First-principles data

Task: estimate the r2SCAN+rVV10 result for an isolated slab with 8 metal-atom layers built from bulk P21/c ZrO2 in the (-101) orientation (NH3 adsorbed on both faces, 3 per 35 Å² on each) (remark: not checked against measurements).
Answer: specific surface energy (mean of both faces, relative to the crystal and free NH3 at 0 K) 0.32 J/m2, excess energy over the bulk monoclinic (P21/c) polymorph and free NH3 molecules at 0 K 87.1 meV per cation and binding energy per adsorbed NH3 relative to the pristine film (negative for favorable binding) -0.985 eV

Q: What does one-shot HSE06 on r2SCAN+rVV10 orbitals and geometries give for an isolated slab with 6 metal-atom layers built from bulk P21/c Hf0.5Zr0.5O2 in the (110) orientation (plane-by-plane Hf/Zr ordering, uncovered surfaces) (remark: not checked against measurements)?
A: The specific surface energy (mean of both faces) is 1.43 J/m2, the energy difference E − Em (m: bulk monoclinic P21/c phase) is 569.4 meV per cation and the total energy of the corresponding bulk phase relative to the bulk m-phase (P21/c) is 0.1 meV per cation.

Q: What does r2SCAN+rVV10 give for a free-standing (100) film of 16 cation layers cut from tetragonal (P42/nmc) HfO2 (indexed on a 3.6 × 3.6 × 5.2 Å cell, bare) (remark: not checked against measurements)?
A: The specific surface energy (mean of both faces) is 1.73 J/m2, the energy difference E − Em (m: bulk monoclinic P21/c phase) is 375.9 meV per cation, the total energy of the corresponding bulk phase relative to the bulk m-phase (P21/c) is 127.8 meV per cation and the absolute difference in E_vac between the top and bottom surfaces is 0.00 eV.